gaseous GaO2, name: gallium dioxide by G0W0@ωB97X-D3(BJ)//ωB97X-D3(BJ) (remark: not checked against measurements) => vertical ionization energy from occupied level 7 (counted from the HOMO, degenerate levels as one) 15.8 eV, vertical ionization energy from occupied level 8 (counted from the HOMO, degenerate levels as one) 15.9 eV, vertical ionization energy from occupied level 9 (counted from the HOMO, degenerate levels as one) 25.8 eV, vertical ionization energy from occupied level 10 (counted from the HOMO, degenerate levels as one) 28.4 eV, vertical ionization energy from occupied level 11 (counted from the HOMO, degenerate levels as one) 28.5 eV, vertical ionization energy from occupied level 12 (counted from the HOMO, degenerate levels as one) 29.1 eV
bare tetragonal SrTiO3(001), TiO2-ended, ordered monolayer of the carboxylic acid C11H5F17O2 (R-COOH → RCOO* + H*, R = 1H,1H,2H,2H-perfluorodecyl, H* on a surface anion), 2.2 molecules per nm², 2 per cell by BEEF-vdW on rev-vdW-DF2 geometries (remark: this kind of calculation missed its lab check; such changes were mostly too negative) => change in work function after coating, taken as the vacuum-level step with band bending neglected -0.21 eV
Hf atom inserted into amorphous Si$_3$N$_4$, charge +3, Fermi level at mid-gap, mean over cells' lowest sites by HSE06 on r2SCAN geometries (remark: not checked against measurements; a learned potential made the glass; the guest binds to a flaw of the glass in some cells; charge or spin leaves the guest in some cells) => solution energy (atomic Hf reference) -4.82 eV
5-layer stack of H-MoTe2 in AbA CaC AbA BcB CaC stacking, sites lettered from the bottom, anions in capitals by DFT (LDA) (remark: not checked against measurements) => avg. ESP at layer 2 atoms minus avg. ESP at layer 1 atoms (bottom-up numbering) 75.6 mV, avg. ESP at layer 3 atoms minus avg. ESP at layer 2 atoms (bottom-up numbering) -65.1 mV, avg. ESP at layer 4 atoms minus avg. ESP at layer 3 atoms (bottom-up numbering) -69.1 mV, avg. ESP at layer 5 atoms minus avg. ESP at layer 4 atoms (bottom-up numbering) -79.9 mV
W monomer on Mo(110) with a quarter of the first-layer atoms replaced by Pb by transition-state theory on RPBE with r2SCAN+rVV10's prefactor (remark: not checked against measurements; the adatom is metastable, as it's lower once it enters or rearranges the surface; the added element's arrangement is assumed) => single-path hopping rate in the most favorable direction at 25 °C 3.6e-18 s⁻¹, single-path hopping rate in the most favorable direction at 100 °C 3.7e-12 s⁻¹, single-path hopping rate in the most favorable direction at 250 °C 2.7e-05 s⁻¹, single-path hopping rate in the most favorable direction at 400 °C 0.17 s⁻¹
a-InGaO (In:Ga = 3:1), O atom (bonded to 2 In and 2 Ga at 1.83 to 2.37 Å), defect-free, quenched sample 5 by HSE06 on r2SCAN geometries (remark: such values missed their lab check; a learned potential made the glass; the sign means little, as η is near 1) => C_Q(¹⁷O) -3.02 MHz
Ta$_2$N in P$\bar{3}$m1, free-standing [10$\bar{1}$0] nanowire (d = 0.82 nm), 21 atoms per repeat, as Ta14N7 by RPBE on rescaled r2SCAN geometries (remark: this method missed its lab check on elements' work functions) => WF 3.72 eV
interstitial H near the interface of amorphous Al2O3 on bixbyite In2O3(001), 2.1 Å into the amorphous Al2O3 from interface 1, bonded to 1 O at charge +1, bonded to 1 Al at charge -1 by DFT-HSE06 (remark: one site in one model) => spin-only total magnetic moment of the supercell, charge state +1 0.00 Bohr magnetons, closest-neighbor bond length of the H atom, to O, charge state +1 0.964 Å, q$_{IAO}$(H), charge state +1 0.38 e
a single Ag adatom on Zn(0001) by transition-state theory on RPBE with r2SCAN+rVV10's prefactor (remark: the same calculation in r2SCAN+rVV10 missed its lab check on barriers; only a scale, as the barrier is under 3 kT) => single-path hopping rate in the most favorable direction at 25 °C 8.5e+10 s⁻¹, single-path hopping rate in the most favorable direction at 100 °C 1.4e+11 s⁻¹, single-path hopping rate in the most favorable direction at 250 °C 2.6e+11 s⁻¹, single-path hopping rate in the most favorable direction at 400 °C 3.7e+11 s⁻¹
reaction Ir(MeCp)* → Ir(cyclo[C(CH2)CHCHCHCH])* + H* on Ir(100) by r2SCAN+rVV10//rev-vdW-DF2 (remark: the same calculation in rev-vdW-DF2 missed its lab check; the barrier may be too low, as DFT didn't follow the whole path) => activation barrier relative to the adsorbed reactant 0.55 eV
HfO2 in Pca21, N on O's site next to Zr on Hf's site, charge 0, spin 1/2, on the O site with 3 Hf at a mean 2.10 Å, about C1 symmetry, nucleus: O with 4 Hf at 2.13 to 2.24 Å, 2.78 Å from the atom with the most spin by DFT-HSE06 (remark: the electron may be partly the host's own) => spin-up minus spin-down p occupation in the atom's PAW sphere 0.019 electrons
amorphous In-Ga-Zn oxide (In:Ga:Zn = 2:1:2), In atom (bonded to 5 O; 3.23 Å from the defect) at interstitial H (charge -1; as a hydroxyl; nearest metals In at 2.6 Å, In at 2.7 Å, Ga at 2.7 Å, In at 2.8 Å and In at 3.0 Å) by DFT-r2SCAN (remark: such values missed their lab check, which had only other elements; a learned potential made the glass; it may ionize in a larger cell; metals trap two of the electrons, and in HSE06 such forms are almost never as stable as charge +1; includes a lasting rearrangement of the glass) => ¹¹⁵In NQCC (C_Q) -209 MHz, quadrupole asymmetry parameter η 0.69
clean (100) surface of NbN, recoil ejection of Nb from the surface, kick along the outward normal to the Nb atom, which has 5 Nb-N bonds to the surface and lies 0.35 Å below the highest atom, 0.78 nm² cell at 0 K by r2SCAN+rVV10 on r2SCAN geometries (remark: not checked against measurements) => unrelaxed binding energy of Nb (cost of removal as a neutral atom, all atoms fixed) 9.27 eV
otherwise clean Si(001)-(2×1) surface, reaction I* + H* → HI(g) (recombinative desorption) at facing atoms of two dimer rows (Ge-I and Ge-H), 2.36 nm² cell by rev-vdW-DF2//r2SCAN+rVV10 (remark: r2SCAN+rVV10 missed its lab check on barriers; a state with two lone dangling bonds may have a lower, spin-polarized form; no saddle was found) => forward reaction barrier, E$_a$,fwd 1.61 eV
attack of H$_3$PO$_4$(aq) that breaks the Si–N bond of Si(NH$_2$)$_2$(OH)-NHSiH$_3$ (a cluster representing silicon nitride), 6 further explicit waters, etchant at 1 mol/L, an alternative to the lowest path found, associative path by r2SCAN-D4/SMD//B3LYP-D4 (remark: this method missed its lab check; rough, as a constrained structure stands in for a saddle; ωB97M-V's Si-N barriers are far below those from measured etch rates) => overall free-energy barrier ΔG‡ (25 °C, largest climb from the reactants or any earlier minimum) 50.4 kJ mol⁻¹
antipolar Pbca phase of Hf$_{0.5}$Zr$_{0.5}$O$_2$ with Sr and W substituted on 3.12% and 3.12% of the cation sites, respectively, stress-free, one quasi-random Hf15Zr15SrWO64 cell by HSE06 on r2SCAN+rVV10 geometries (remark: not checked against measurements) => theoretical electronic band gap (counting any defect levels) 3.8 eV